With HSE06, we obtain for Ca2Sb2O2Se3 (space group C2/m, no. 12) a calculated band gap of 0.6 eV.
With r²SCAN, we obtain for CaZn4 (space group I4/mmm) a ⟨V_Bader⟩(Ca) of 13.4 Å³ and a ⟨V_Bader⟩(Zn) of 18.8 Å³.